First-principles data

tetragonal KMnF3 (I4/mcm, no. 140) by r2SCAN+U => hole effective mass in the ab plane 9.6 m₀, effective mass of holes in the c direction 19 m₀
Te2Se (P6_3mc, no. 186) by r2SCAN+rVV10 => hole effective mass in the ab plane 0.44 m₀, effective mass of holes in the c direction 0.40 m₀
K7Cu3O8 (P-1, no. 2) by DFT-r2SCAN => m*_h (∥ [1−10]) 8.3 m₀, hole effective mass along a direction 16° from [101] 19 m₀
KAm2NbO6 (C2/m, no. 12) by DFT-r2SCAN => m*_h,b 4.6 m₀, a-axis hole mass m_h,a 49 m₀
C12H10BiCl3N2 (P-1, no. 2) by r2SCAN+rVV10 => hole effective mass along a direction 17° from [011] 3.2 m₀, m_h* (15° from a*) 9.8 m₀, hole effective mass along a direction 14° from [01−1] 11 m₀
Na5Co3F14 (P21/c) by r2SCAN+U => m*_h,b 18 m₀, a-axis hole mass m_h,a 20 m₀
pseudo-hollandite TlCr5S8 by DFT-r2SCAN => hole effective mass along a direction 14° from [10−1] 0.92 m₀, m*_h,b 2.4 m₀, hole effective mass along a direction 25° from [101] 35 m₀
SrSb2Se4 (Cmcm, no. 63) by r2SCAN+rVV10 => a-axis hole mass m_h,a 0.32 m₀, effective mass of holes in the c direction 0.43 m₀, m*_h,b 0.47 m₀